Computed values

1. amorphous 2:1:2 indium-gallium-zinc oxide, O atom (bonded to 2 In and 2 Ga at 1.88 to 2.56 Å), defect-free, quenched sample 1: LAK on r2SCAN geometries (remark: such values missed their lab check; a learned potential made the glass) quadrupole coupling C_Q of ¹⁷O 3.87 MHz
2. amorphous In2O3, O atom (bonded to 3 In; 3.58 Å from the defect) at interstitial H (charge -1; as H on metal; nearest metals In at 1.7 Å, In at 2.0 Å, In at 3.0 Å, In at 3.1 Å and In at 3.1 Å): LAK on r2SCAN geometries (remark: such values missed their lab check; a learned potential made the glass; usually not the lowest form at this charge; includes a lasting rearrangement of the glass) quadrupole coupling C_Q of ¹⁷O 4.83 MHz
3. amorphous Ga-Zn oxide (Ga:Zn = 2:1), O atom (bonded to 1 Ga and 2 Zn; 3.27 Å from the defect) at an O vacancy holding one H (charge +1; as H on metal; the missing O was bonded to 3 Ga; nearest metals Ga at 1.8 Å, Ga at 2.0 Å, Ga at 2.3 Å, Ga at 3.3 Å and Zn at 3.4 Å): LAK on r2SCAN geometries (remark: such values missed their lab check; a learned potential made the glass) quadrupole coupling C_Q of ¹⁷O -3.76 MHz
4. a-InGaZnO4 obtained at a quenching rate of 270 K ps⁻¹, O atom (bonded to 2 In and 1 Ga; 3.01 Å from the defect) at interstitial H (charge +1; as a hydroxyl; nearest metals Zn at 2.6 Å, Ga at 2.7 Å, In at 2.7 Å, Zn at 2.7 Å and Zn at 2.8 Å): r²SCAN (remark: such values missed their lab check; a learned potential made the glass) quadrupole coupling C_Q of ¹⁷O 5.67 MHz, field-gradient asymmetry η 0.21
5. amorphous 5:1:6 indium-gallium-zinc oxide, O atom (bonded to 2 In and 2 Zn at 2.01 to 2.12 Å), defect-free, quenched sample 4: r²SCAN (remark: such values missed their lab check; a learned potential made the glass; the sign means little, as η is near 1) quadrupole coupling C_Q of ¹⁷O 1.17 MHz, field-gradient asymmetry η 0.95
6. amorphous In-Ga-Zn oxide (In:Ga:Zn = 1:1:2), O atom (bonded to 2 In and 2 Zn; 3.05 Å from the defect) (the lower in coupling of 2 such) at an O vacancy (charge 0; the missing O was bonded to 1 In, 1 Ga and 2 Zn; nearest metals In at 1.5 Å, Zn at 2.2 Å, Zn at 2.3 Å, Ga at 2.7 Å and Zn at 3.5 Å): LAK on r2SCAN geometries (remark: such values missed their lab check; a learned potential made the glass) quadrupole coupling C_Q of ¹⁷O 1.49 MHz
7. amorphous 3:1:1 indium-gallium-zinc oxide, O atom (bonded to 2 In and 1 Ga; 2.74 Å from the defect) at an O vacancy holding one H (charge +1; as H on metal; the missing O was bonded to 3 In and 1 Ga; nearest metals Ga at 2.0 Å, In at 2.3 Å, In at 2.4 Å, In at 2.5 Å and In at 2.9 Å): HSE06 on r2SCAN geometries (remark: such values missed their lab check; a learned potential made the glass) quadrupole coupling C_Q of ¹⁷O 3.87 MHz
8. amorphous 4:2:3 indium-gallium-zinc oxide, O atom (bonded to 1 In and 2 Ga; 2.03 Å from the defect) at interstitial H (charge -1; as a hydroxyl; nearest metals Zn at 2.6 Å, In at 2.6 Å, In at 2.7 Å, Ga at 2.8 Å and Ga at 3.1 Å): r²SCAN (remark: such values missed their lab check; a learned potential made the glass; it may ionize in a larger cell; metals trap two of the electrons, and in HSE06 such forms are almost never as stable as charge +1) quadrupole coupling C_Q of ¹⁷O -4.41 MHz, field-gradient asymmetry η 0.75
9. amorphous 2:1:1 indium-gallium-zinc oxide, O atom (bonded to 3 In and 1 Ga at 1.91 to 2.51 Å), defect-free, quenched sample 2: LAK on r2SCAN geometries (remark: such values missed their lab check; a learned potential made the glass) quadrupole coupling C_Q of ¹⁷O -2.55 MHz
10. amorphous 3:1:2 indium-gallium-zinc oxide, O atom (bonded to 2 In and 1 Zn; 3.97 Å from the defect) at interstitial H (charge +1; as a hydroxyl; nearest metals Zn at 2.5 Å, In at 2.7 Å, Ga at 2.8 Å, Ga at 3.0 Å and In at 3.1 Å): LAK on r2SCAN geometries (remark: such values missed their lab check; a learned potential made the glass; the structure isn't a minimum in HSE06) quadrupole coupling C_Q of ¹⁷O 5.31 MHz
11. amorphous In-Ga-Zn oxide (In:Ga:Zn = 1:4:1), O atom (bonded to 1 In and 2 Ga; 3.28 Å from the defect) at an O vacancy holding one H (charge +1; as H on metal; the missing O was bonded to 1 In and 2 Ga; nearest metals Ga at 1.9 Å, In at 2.5 Å, Ga at 2.9 Å, Ga at 2.9 Å and Ga at 3.3 Å): HSE06 on r2SCAN geometries (remark: such values missed their lab check; a learned potential made the glass) quadrupole coupling C_Q of ¹⁷O 5.38 MHz
12. amorphous 1:2:1 indium-gallium-zinc oxide, O atom (bonded to 3 Ga; 2.99 Å from the defect) at an O vacancy holding one H (charge +1; as H on metal; the missing O was bonded to 1 In, 1 Ga and 1 Zn; nearest metals Ga at 1.8 Å, In at 2.1 Å, Zn at 2.5 Å, Ga at 2.8 Å and Zn at 3.4 Å): HSE06 on r2SCAN geometries (remark: such values missed their lab check; a learned potential made the glass) quadrupole coupling C_Q of ¹⁷O 4.42 MHz